Computed values

Calculations on MoReV2 [F-43m, cubic] (constrained to the V2MoCr lattice) with DFT-PBEsol yield a D(E) averaged from about 0.2 eV below to about 0.2 eV above E_F of 0.458 states/eV per atom and a mean carrier speed at the Fermi energy of 6.098 10⁵ m/s.
With DFT-HSE06, we obtain for ordered Ta0.5Nb0.5RhPtZn [C222, orthorhombic] a D(E) averaged from about 0.2 eV below to about 0.2 eV above E_F of 0.161 states/eV per atom, a Voigt–Reuss–Hill shear modulus of 94.79 GPa, a Young's modulus E in the Hill approximation of 250.9 GPa, a Poisson's ratio (Voigt–Reuss–Hill average) of 0.324, a polycrystalline longitudinal sound velocity of 5.090 km/s and a S-wave velocity of the polycrystalline material of 2.600 km/s.
Calculations on Al2HfN [Immm, orthorhombic] with r2SCAN+D3(BJ) yield a D(E) averaged from about 0.2 eV below to about 0.2 eV above E_F of 0.223 states/eV per atom and a mean carrier speed at the Fermi energy of 6.621 10⁵ m/s.
With DFT (LDA), we obtain for MgLaNi2Si2 [P-3m1] a D(E) averaged from about 0.2 eV below to about 0.2 eV above E_F of 0.620 states/eV per atom.
Calculations on AuGeIn2Sr [I4mm, tetragonal] (uniaxially strained by +0.5% along [110]) with DFT-PBEsol yield a D(E) averaged from about 0.2 eV below to about 0.2 eV above E_F of 0.264 states/eV per atom, a strain energy E_s of 0.148 meV/atom and a σ (uniaxial, tension positive) of 0.372 GPa.
Calculations on AlMoZn2 [P4/mmm, tetragonal] with DFT-PBEsol yield a D(E) averaged from about 0.2 eV below to about 0.2 eV above E_F of 0.653 states/eV per atom, a mean carrier speed at the Fermi energy of 3.355 10⁵ m/s, a Voigt–Reuss–Hill shear modulus of 73.09 GPa, a Young's modulus E in the Hill approximation of 189.0 GPa, an elastic constant C11 of 203.5 GPa and an elastic constant C12 of 132.0 GPa.
With r2SCAN+SOC, we obtain for BaNiSn3 [I4mm, tetragonal] ((001) biaxial strain, ε = +1%) a D(E) averaged from about 0.2 eV below to about 0.2 eV above E_F of 0.375 states/eV per atom, a strain energy E_s of 2.021 meV/atom and an average in-plane stress (tensile positive) of 1.131 GPa.
With r2SCAN+SOC, we obtain for Al4Ta [I4/m, tetragonal] a D(E) averaged from about 0.2 eV below to about 0.2 eV above E_F of 0.510 states/eV per atom.
With DFT-HSE06, we obtain for Ba2Rh2Si3Ge3 [C2] (-2.25% uniaxial strain along [001], other dimensions held) a D(E) averaged from about 0.2 eV below to about 0.2 eV above E_F of 0.347 states/eV per atom, a strain energy E_s of 5.046 meV/atom and a σ (uniaxial, tension positive) of -3.722 GPa.
Calculations on Al7Hf [Fm-3m, cubic] (constrained to the HfGa7 lattice) with DFT-r2SCAN yield a D(E) averaged from about 0.2 eV below to about 0.2 eV above E_F of 0.515 states/eV per atom.
With DFT-r2SCAN, we obtain for Ba2TiTaO6 [Fm-3m] a D(E) averaged from about 0.2 eV below to about 0.2 eV above E_F of 0.234 states/eV per atom.
Calculations on ZnPt2Si2 [C2/m] with r2SCAN+SOC yield a D(E) averaged from about 0.2 eV below to about 0.2 eV above E_F of 0.258 states/eV per atom.
With DFT-r2SCAN, we obtain for N2Zr3 [R-3m, rhombohedral] (uniaxially strained by -2.4% along [1-100]) a D(E) averaged from about 0.2 eV below to about 0.2 eV above E_F of 0.384 states/eV per atom, a strain energy E_s of 7.724 meV/atom and a σ (uniaxial, tension positive) of -7.256 GPa.
Calculations on Hf2SeTe5Zr [P3m1, trigonal] (under 6 GPa) with HISS+SOC yield a D(E) averaged from about 0.2 eV below to about 0.2 eV above E_F of 0.178 states/eV per atom.
Calculations on Ag2Tl [Cm, monoclinic] with r2SCAN+D4 yield a D(E) averaged from about 0.2 eV below to about 0.2 eV above E_F of 0.376 states/eV per atom.
Calculations on Cu2MgSc [P4/mmm, tetragonal] with DFT-PBEsol yield a D(E) averaged from about 0.2 eV below to about 0.2 eV above E_F of 0.557 states/eV per atom, a mean carrier speed at the Fermi energy of 5.617 10⁵ m/s, a Voigt–Reuss–Hill shear modulus of 39.68 GPa, a Young's modulus E in the Hill approximation of 102.2 GPa, an elastic constant C11 of 108.6 GPa and an elastic constant C12 of 66.66 GPa.
Calculations on Al2CuTi [Fm-3m, cubic] with DFT-PBEsol yield a D(E) averaged from about 0.2 eV below to about 0.2 eV above E_F of 0.847 states/eV per atom, a mean carrier speed at the Fermi energy of 2.826 10⁵ m/s, a Voigt–Reuss–Hill shear modulus of 24.33 GPa, a Young's modulus E in the Hill approximation of 68.15 GPa, an elastic constant C11 of 126.9 GPa and an elastic constant C12 of 107.6 GPa.
Calculations on La2LiZnSi2 [P-6m2] (on the lattice of La2CuZnSi2) with MS2 yield a D(E) averaged from about 0.2 eV below to about 0.2 eV above E_F of 0.699 states/eV per atom.
With DFT-HSE06, we obtain for FeNi5 [P-6m2] a D(E) averaged from about 0.2 eV below to about 0.2 eV above E_F of 0.336 states/eV per atom, a spin polarization P close to the Fermi level of -36.16 % and a highest spin moment of any atom of 3.148 μB.
Calculations on ScLaYAg [P4mm] with DFT-HSE06 yield a D(E) averaged from about 0.2 eV below to about 0.2 eV above E_F of 0.991 states/eV per atom.
Calculations on Ti6N [P-31m] (+1% biaxial strain in the (0001) plane) with DFT-r2SCAN yield a D(E) averaged from about 0.2 eV below to about 0.2 eV above E_F of 0.744 states/eV per atom, a strain energy E_s of 2.826 meV/atom and an average in-plane stress (tensile positive) of 2.803 GPa.
Calculations on Al2HfMg [P4/mmm, tetragonal] (constrained to the HfZnAl2 lattice) with DFT-r2SCAN yield a D(E) averaged from about 0.2 eV below to about 0.2 eV above E_F of 0.245 states/eV per atom, a mean carrier speed at the Fermi energy of 8.086 10⁵ m/s, a Drude ħω_p (rms average over x, y and z) of 5.540 eV, an ω_p (basal plane) of 5.454 eV, a ħω_p,c of 5.708 eV and an orientation-averaged ρλ product of 15.21 10⁻¹⁶ Ω m².
Calculations on LaMg2Zn3 [P6/mmm, hexagonal] with MS2 yield a D(E) averaged from about 0.2 eV below to about 0.2 eV above E_F of 0.441 states/eV per atom.
Calculations on PtRu3 [Pm-3m] with DFT-PBEsol yield a D(E) averaged from about 0.2 eV below to about 0.2 eV above E_F of 0.992 states/eV per atom, a mean carrier speed at the Fermi energy of 6.145 10⁵ m/s, a Drude ħω_p (rms average over x, y and z) of 8.916 eV and an orientation-averaged ρλ product of 4.068 10⁻¹⁶ Ω m².